| Formula | Symmetry | Method | Main EELS peak energy (TDDFT) [eV] |
|---|---|---|---|
| ThPt | Cmcm, #63 | time-dependent r2SCAN | 30.8 |
| LiCaMg | Cmcm, #63 | time-dependent r2SCAN | 9.5 |
| Li₂AuP | P6₃/mmc, #194 | time-dependent LDA | 17.8 |
| TcRhSi₂ | P2₁, #4 | time-dependent LDA | 23.0 |
| Ir₂Pt | P-3m1, #164 | time-dependent r2SCAN | 34.1 |
| V3Rh | Pm-3n | time-dependent LDA | 23.8 |
| CaGd₂Al₂O₇ | I4/mmm, #139 | time-dependent LDA | 34.1 |
| cubic silicon diphosphide | - | time-dependent LDA | 20.1 |
| Mo₄C₂H | Fd-3m, #227 | time-dependent r2SCAN | 25.6 |
| orthorhombic osmium diboride | - | time-dependent LDA | 28.4 |
| WC-type ruthenium monoboride | - | time-dependent LDA | 28.0 |
| cotunnite-type SrCl2 | Pnma | time-dependent LDA | 27.2 |